Mo<sub>5</sub>Sc [C2/m, No. 12] / r²SCAN / average volume per atom: 16 A^3/atom
iron(II) hydrazinium sulfate [P-1, No. 2] / r2SCAN+U+rVV10 / avg. spin mag. moment per Fe (own + induced): 4 Bohr magnetons